Computed values

Within LDA, SnCdSeTe [P3m1, no. 156] is found to have a volume of 31.4 Å³ per atom.